{"compound": "orthorhombic hafnium dioxide (HfO2)", "space_group": "Pca2_1, #29", "system": "F_O-Sc_Hf complex, charge +1, spin 1/2, on the O site with 3 Hf at a mean 2.10 Å, about C1 symmetry, nucleus: O with 3 Hf at 2.03 to 2.23 Å, 2.56 Å from the atom with the most spin", "method": "DD-PBE0 on HSE06 geometries", "remark": "a lower, rearranged state exists; the electron may be partly the host's own", "isotropic ¹⁷O hyperfine coupling a [MHz]": -14.9, "axial ¹⁷O hyperfine coupling b (A∥ = a + 2b) [MHz]": -18.4, "quadrupole coupling eQVzz/h of ¹⁷O [MHz]": 2.18, "net spin on the atom (in its Voronoi cell) [electrons]": 0.108}
{"compound": "α-cristobalite SiO2(101) with 4.9 single silanols per nm²", "system": "C atom (bonded to 3 C and Sr; one of 10 alike) of intact adsorbed Sr(C5Me5)2, coverage 0.61 per nm²", "method": "HSE06 ΔSCF on r²SCAN+rVV10 geometries", "remark": "not checked against measurements; at best metastable, as a reacted form is lower", "core-level C 1s binding-energy shift (relative to C bonded to 3 C and Sr in gaseous Sr(C5Me5)2) [eV]": -0.70}
{"compound": "zinc-blende InP", "space_group": "F-43m", "system": "Ge on P's site, charge 0, spin 1/2, about C1 symmetry, nucleus: P with 4 In at 2.55 to 2.58 Å, 4.13 Å from the atom with the most spin", "method": "PBEsol on HSE06 geometries", "remark": "sensitive to the k-mesh", "net spin on the atom (in its Voronoi cell) [electrons]": 0.038}
{"compound": "bare Ru(0001) surface", "system": "band of the antisymmetric C-H stretch of CH3 bonded to N (the 3rd highest in wavenumber of 3 such; one mode per cell) at the reacting site after the step Ta(NMe2)5 → Ta(NMe2)4* + NMe2*, A_cell = 1.0 nm²", "method": "r²SCAN+rVV10", "remark": "not checked against measurements; the product may have lower forms", "infrared intensity (per cell, field normal to the surface) [km/mol]": 1.2}